formula; symmetry; theory; calculated lowest direct bandgap [eV]
BaSrTi₂N₄; #99; r2SCAN; 1.20